Simulation summary

compound	symmetry	case	functional	remark	result
Ag2GeSiTe4	C2	-	MACE-MPA-0 (machine-learned potential)	-	cell volume per atom 33 Å^3/atom
tetragonal CoNi5Si3	I-4m2, No. 119	-	r²SCAN	-	mean density of states in a window of roughly ±0.2 eV centred on EF 0.399 states/eV per atom; Voigt–Reuss–Hill shear modulus 69.33 GPa; polycrystalline Young's modulus (Hill) 185.4 GPa; elastic modulus C11 295.6 GPa; elastic modulus C12 136.4 GPa; elastic modulus C13 137.4 GPa
trigonal La9Ru2Sn3	P-3m1, No. 164	-	r²SCAN	-	theoretical band-gap energy 0.0 eV
tetragonal Au3Cu	I4/mmm, No. 139	-	MACE-MPA-0 (machine-learned potential)	-	incompressibility 136 GPa
tetragonal Ba2PdHg3Ga4	P-4m2, No. 115	-	GGA-PBEsol	without LO-TO splitting	ω_max(Γ) 187 1/cm
Ti4IrNi3	R-3m	+0.8% biaxial strain in the (0001) plane	HSE03	-	mean density of states in a window of roughly ±0.2 eV centred on EF 0.935 states/eV per atom; strain energy 1.142 meV atom⁻¹; mean in-plane normal stress in the tension-positive convention 1.642 GPa
orthorhombic BNH5Br	Cmc2_1, No. 36	-	r2SCAN+D3(BJ)	-	cell volume per atom 11 Å^3/atom
orthorhombic ZrCrSi4C6	Pmm2, No. 25	-	PET-OMat-S (machine-learned potential)	-	cell volume per atom 11 Å^3/atom